{"formula": "Hf3ZrO8", "sg": "P1", "xc": "SCAN", "hole eff. mass (directional harmonic avg.) [m_e]": 1.883}
{"formula": "trigonal Al8Se7S", "sg": "P3m1", "xc": "PET-MAD-S 1.6+D3(BJ) (machine-learned potential)", "ΔEf [eV/atom]": -0.84}
{"formula": "trigonal WSiC2", "sg": "P3m1", "case": "P3m1 ordering, 12% unlike pairs", "xc": "r2SCAN", "cell volume per atom [Å³/atom]": 11.6}
{"formula": "tetragonal GaAl2F9", "sg": "P4/mmm", "xc": "PBEsol", "hole eff. mass (directional harmonic avg.) [m_e]": 2.600, "polycrystalline shear modulus in the Voigt-Reuss-Hill approximation [GPa]": 70.67, "Young's modulus (Voigt–Reuss–Hill average) [GPa]": 180.1, "elastic tensor component C11 [GPa]": 329.8, "elastic tensor component C12 [GPa]": 37.19}